DFT results

ωB97M-V/SMD//B3LYP-D4 with 12 explicit outer waters plus a DLPNO-CCSD(T) correction found without them predicts that the ligand-exchange equilibrium [TaO(OH)₃(H₂O)₂] + HNO₂ ⇌ [Ta(NO₂)(OH)₄(H₂O)] + H₂O in water (ligand, in any protonation state: nitrite) (remark: not checked against measurements, and ωB97M-V/SMD's mean absolute error on binding constants is 1.8 log units) has a decimal logarithm of the equilibrium constant K at 25 °C of -1.4. PBEsol on HSE06 geometries predicts that the N_As–v_As center in gallium(III) arsenide (GaAs) (charge 0, spin 1/2, about C1 symmetry, nucleus: Ga with 4 As at 2.45 to 2.46 Å, 4.08 Å from the atom with the most spin) (remark: this charge is never the stable one) has a Voronoi spin population of the atom of 0.021 electrons. r2SCAN+rVV10 predicts that the ligand transfer F* + TiCl4 → Cl* + TiFCl3, which hands Cl to a top Hf atom (originally bonded to 5 F and 3 O; already with 1 Cl in place of as many F) on F-terminated m-HfO₂(1̄11) (18.3 F nm⁻²) (1.31 nm² surface cell) (remark: the saddle may be that of another motion; the starting surface has a lower form; the surface is metastable, as it has a lower form) has a zero-point vibrational energy correction to the barrier from the adsorbed state of -0.01 eV and a zero-point energy correction to the transition-state energy, relative to the separated reactants of 0.02 eV. ωB97M-V/SMD//B3LYP-D4 gives the aqueous cleavage of the Hf-N bond of Hf(NH2)3-NHHf(NH2)3 (a cluster model of a nitrogen-rich nitride of Hf) by water (pure-water hydrolysis, 3 explicit water molecules added) (remark: this method missed its lab check; the metal has fewer neighbors than in many solids, so may react far more easily than its film; the metal may hold too few waters; ωB97M-V's barriers on metals are below measured ones; forms with a further bridge, which can be much lower, were left out) a gas-phase electronic contribution to the activation free energy at 25 °C of 152.4 kJ/mol, an implicit-solvent correction to the activation free energy at 25 °C of -97.9 kJ/mol, a zero-point correction to the Gibbs free energy barrier at 25 °C of 0.2 kJ/mol, a thermal enthalpy term in the activation free energy at 25 °C of -2.6 kJ/mol and an entropic contribution (−TΔS‡) to the Gibbs free energy of activation at 25 °C of 2.9 kJ/mol. binary-encounter-Bethe (BEB) theory on Hartree-Fock orbitals with an ωB97M-V threshold gives gaseous S3 (name: trisulfur) (remark: not checked against measurements) a total electron ionization cross section at 70 eV of 10.3 Å², a total electron ionization cross section at 100 eV of 9.63 Å², a total electron ionization cross section at 200 eV of 7.18 Å², a total electron ionization cross section at 500 eV of 4.01 Å² and a total electron ionization cross section at 1000 eV of 2.38 Å². B2GP-PLYP-D3(BJ)//ωB97X-D3(BJ) predicts that the gas-phase dissociative electron attachment e⁻ + GeOI2 → GeOI⁻ + I (remark: not checked against measurements) has a minimum energy thermochemically required for the reaction at 0 K of -1.41 eV. r2SCAN+rVV10 gives the etch step (*O)SiF3 + HF(g) + HF(g) → *OH + HF(g) + SiF4(g) (HF breaking the last Si-O back bond, with a second HF as the proton's relay; once the site has reacted with 2 HF) on F-terminated α-cristobalite SiO₂(101) (4.9 F nm⁻²) (1.63 nm² surface cell) a pre-reaction highest occupied energy level of the slab with respect to vacuum of -9.17 eV, an E_LUMO (slab, before reaction, vs. vacuum) of -2.26 eV and a Δμz per cell (TS − initial surface, z pointing out of the surface) of -0.11 e Å. rev-vdW-DF2 gives one antimony atom on free-standing monolayer 1H-TaS₂ with oxygen in place of one sulfur of the upper face (at the saddle point for penetration through the sheet) a height relative to the layer mid-plane (negative below) of -0.99 Å, a QB(Sb) of 0.58 e, a local magnetic moment on the Sb atom from Hirshfeld partitioning of 0.00 Bohr magnetons, a net spin magnetization of 0 Bohr magnetons, a shortest Sb–S interatomic distance of 2.39 Å and a shortest Sb–Ta interatomic distance of 2.67 Å. rev-vdW-DF2 gives one Ir atom on free-standing monolayer 1H-NbS2 with two S vacancies, one in each face and as close as they can be (at the transition state for passing through) (remark: the spin state depends on the k-mesh) a local magnetic moment on the Ir atom from Hirshfeld partitioning of 0.00 Bohr magnetons and a net spin magnetization of 0 Bohr magnetons. rev-vdW-DF2 gives the reaction PH* → H* + P* on Si-terminated CoSi2(111) a P–H distance in the transition state, breaking bond of 1.99 Å, an imaginary frequency of the transition state (magnitude, rigid slab) of 636 cm⁻¹, a net Bader charge of the adsorbate at the transition state of -0.84 e and a ZPVE correction to the forward barrier height of -0.09 eV. scalar-relativistic Hartree-Fock gives the rubidium–cesium neutral-atom pair in isolation (lowest electronic state found, relative to the separated-atom limit) (remark: not checked against measurements) an interaction energy ΔE_int at 0.8 Å of 629.2 eV, an interaction energy ΔE_int at 0.9 Å of 408.7 eV, an interaction energy ΔE_int at 1 Å of 279.4 eV, an interaction energy ΔE_int at 1.1 Å of 197.3 eV, an interaction energy ΔE_int at 1.2 Å of 141.8 eV and an interaction energy ΔE_int at 1.3 Å of 103.2 eV. PBE0-D3(BJ)/SMD//B3LYP-D4 predicts that Si–O bond cleavage in Si(OSiH₃)F₂-OSiH₃ (a cluster model of SiO₂) by HF in aqueous solution (no further explicit waters, etchant at 1 mol/L, associative path) (remark: this method missed its lab check) has a relative Gibbs energy of the pre-reactive complex (25 °C, separated reactants as zero) of 26.5 kJ/mol, a Gibbs free energy of the first transition state (Si-F bond formation and H transfer) relative to the separated reactants at 25 °C of 109.3 kJ/mol, a free energy of the adduct intermediate relative to the isolated reactants at 25 °C of 29.8 kJ/mol, a Gibbs free energy of TS2 (Si–O bond cleavage) relative to the separated reactants at 25 °C of 30.6 kJ/mol and a Gibbs free energy of the product complex relative to the separated reactants at 25 °C of 14.6 kJ/mol. PBE0-D3(BJ) gives the gas-phase reaction RuH2(PF3)4 → RuH2(PF3)3 + PF3 a Ru-L bond length in the reactant (L = leaving ligand, bound through P) of 2.241 Å, a cumulative Wiberg-Mayer bond order of the leaving ligand to the remaining fragment of 0.65, a relaxed force constant of the cleaved bond, before cleavage of 211 N/m, a net Bader charge on the leaving group in the reactant of 0.03 e and an electronic dissociation energy to unrelaxed fragments of 207 kJ/mol. HSE06 gives oxygen vacancy near the a-HfO₂/a-InGa₃Zn₂O₈ interface (0.2 Å into the amorphous HfO2 from interface 1, total charge 0, reaction: the O vacancy + H2 → 2 H on its cations) (remark: one path at one site in one model; may include a change elsewhere in the stack; the products have a lower arrangement; not checked against measurements) an energy of the final state with respect to the neutral site plus free H₂ of 0.55 eV. harmonic transition-state theory on r2SCAN+rVV10//rev-vdW-DF2 gives the reaction Ru(cyclo[C(C(CH3)2)CHCHC(CH3)CHCH])(tmm)* → Ru(tmm)* + cyclo[C(C(CH3)2)CHCHC(CH3)CHCH]* on Ru(0001) (tmm: trimethylenemethane) (remark: the same calculation in rev-vdW-DF2 missed its lab check on barriers) a decadic logarithm of the forward rate coefficient in s⁻¹ at 200 °C of 3.7, a decadic logarithm of the forward rate coefficient in s⁻¹ at 300 °C of 5.1, a decadic logarithm of the forward rate coefficient in s⁻¹ at 400 °C of 6.2 and a log10 of the reverse reaction rate per site in s⁻¹ at unit coverages and 300 °C of -0.4. r2SCAN-D4//PBE0-D3(BJ) gives the gas-phase reaction Sn(OEt)2 → SnH(OEt) + MeCHO (remark: not checked against measurements; the saddle lies below the separated products) a one-step enthalpic barrier at 298 K of 112.9 kJ/mol. B2GP-PLYP-D3(BJ)//ωB97X-D3(BJ) gives the gas-phase dissociative ionization e⁻ + Sb(OMe) → Sb + OCH3⁺ (rearranged) + 2 e⁻ (remark: not checked against measurements) a minimum energy thermochemically required for the reaction at 0 K of 9.69 eV. DD-PBE0 on HSE06 geometries predicts that C_O in monoclinic hafnium zirconate (HfZrO₄) (space group Pc) (polar orthorhombic phase, Hf and Zr in alternate (001) planes, charge +3, spin 1/2, on the O site with 2 Hf and 2 Zr at a mean 2.19 Å, about C1 symmetry, nucleus: Hf with 7 O at 2.03 to 2.25 Å, 3.2 Å from the atom with the most spin) (remark: the isotropic part lacks core polarization) has an isotropic component of the ¹⁷⁷Hf hyperfine tensor of 31.3 MHz and an axial part (A∥ − A_iso)/2 of the ¹⁷⁷Hf hyperfine tensor of 1.95 MHz. DD-PBE0 on HSE06 geometries predicts that C_Si in β-trisilicon tetranitride (charge +1, spin 1/2, about Cs symmetry, nucleus: Si with 4 N at 1.73 to 1.75 Å, 3.34 Å from the atom with the most spin, mean of 2 alike) has a Voronoi spin population of the atom of 0.000 electrons. r2SCAN predicts that interstitial As in rutile GeO2 (space group P42/mnm) (in the lowest form on its migration path) (remark: a rival form or path lies close; not checked against measurements) has a lowest principal value of the force dipole tensor at defect charge q = +3, Fermi level at the top of the valence band (positive when it dilates the crystal) of 29.5 eV, a median eigenvalue of Pij for q = +3 and EF = Ev (positive = lattice expansion) of 40.3 eV and a most positive principal value of the elastic dipole tensor for charge state +3, Fermi level pinned at the VBM (positive for an expansive defect) of 42.0 eV. scalar-relativistic r2SCAN predicts that the aluminum–titanium neutral-atom pair in isolation (lowest electronic state found, positive when Ti carries the partial positive charge) has an electric dipole moment μ(r = 1.6 Å) of 1.14 D, an electric dipole moment μ(r = 1.8 Å) of 1.33 D, an electric dipole moment μ(r = 2 Å) of 1.98 D and an electric dipole moment μ(r = 2.2 Å) of 2.41 D. harmonic transition-state theory on RPBE//rev-vdW-DF2 gives the reaction MoO(NH)Cl4* + H* → MoO(NH)Cl3* + HCl* on Mo/N-terminated β-Mo2N(001) (remark: a much lower path may exist; only an estimate, as no saddle converged; further bonds break past the saddle) a base-10 logarithm of the per-site forward rate constant in s⁻¹ at 200 °C and unit coverages of -11.7, a base-10 logarithm of the per-site forward rate constant in s⁻¹ at 300 °C and unit coverages of -7.2, a base-10 logarithm of the per-site forward rate constant in s⁻¹ at 400 °C and unit coverages of -4.1 and a log10 of the reverse reaction rate per site in s⁻¹ at unit coverages and 300 °C of -18.6. HSE06 band edges on the r2SCAN+rVV10 line-up gives a P42/nmc-phase HfO₂(100) slab between two Si-terminated CoSi₂(001) contacts held at the same potential (8 cation planes thick, clamped to the polar phase's lattice, pseudocubic indices, fourfold axis in the plane along the polar phase's long axis, fluorite-type CoSi2 strained to fit the film, abrupt single-domain model) (remark: this method missed its lab check; the electrode is strained by up to 5.6%; the film's middle turned polar) an electron injection barrier (average of top and bottom contacts) of 2.40 eV and an average p-type Schottky barrier height of the two interfaces of 3.65 eV. HSE06 (partly with r2SCAN force constants) + T-matrix and Boltzmann transport gives Pt_Mg in magnesia (MgO) (charge state +2, free-carrier scattering neglected, defect concentration 1 × 10²⁰ cm⁻³) (remark: the same calculation in r2SCAN missed its lab check on dopants that give free carriers) a lattice thermal conductivity at 300 K with defect scattering from the mass difference only of 42.1 W m-1 K-1.